| Formula | Symmetry | System | Functional | Lowest ω_opt(Γ) (< 0 if imaginary) [cm^-1] |
|---|---|---|---|---|
| HfZrO4 | C2/m | - | SevenNet-0 (machine-learned potential) | 69.09 |
| TaNbRu5Co | Immm | - | MACE-MPA-0 (machine-learned potential) | -25.73 |
| CoPdSi2 | P21 | - | MACE-MPA-0 (machine-learned potential) | 81.68 |
| MoS2 | - | sheet, -1.6% uniaxial strain in its plane, at right angles to a shortest lattice vector | DFT (PBE) | 276.4 |
| TaNbP2 | Pmm2 | - | DFT (PBE) | 121.1 |
| CuAlNF | P3m1 | - | PET-MAD-S 1.6 (machine-learned potential) | -77.42 |
| γ′-NbCo3 | - | - | SevenNet-0 (machine-learned potential) | 119.0 |
| Pb2ScTaO6 | P4/mmm | lattice parameters set to Ba2ScTaO6 values | DFT (PBEsol) | -154.8 |